Q: What does RPBE//r2SCAN+rVV10 give for gaseous AlHF2 (remark: only r2SCAN+rVV10 has a lab check's verdict)?
A: The energy change on forming the dimer from two monomers, per dimer is -1.52 eV.

Q: What does HSE06-D3(BJ)//r2SCAN+rVV10 give for gaseous GaF(CH3)2 (remark: only r2SCAN+rVV10 has a lab check's verdict)?
A: The energy change on forming the dimer from two monomers, per dimer is -1.61 eV.

Task: estimate the r2SCAN+rVV10 result for gaseous InFI2.
Answer: energy change on forming the dimer from two monomers, per dimer -2.05 eV